Simulation summary

Q: What does HSE06 give for Sn on Si's site next to a vacancy of Si in diamond cubic Si in Fd-3m (net spin 1 μB at charge +1 and 2 μB at charge 0) (remark: it has rearranged away from the named sites; the spin is unsure)?
A: The (+/0) charge transition level above the VBM is 0.20 eV and the (+/0) charge transition level below the CBM is 0.94 eV.

Task: estimate the transition-state theory on ωB97M-V//r²SCAN+rVV10 result for tricarbonyl(trimethylenemethane)ruthenium adsorbed on dried non-crystalline SiO2 featuring exposed, strained Si sites and free OH groups at an areal density of 1.4 nm⁻² (1.45 nm² cell, gas at 10 Pa) (remark: not checked against measurements; one patch of a glass that a learned potential made; the slab has a lower form).
Answer: log10 of the equilibrium fractional coverage by the intact molecule at 250 °C, ignoring reactions -7.4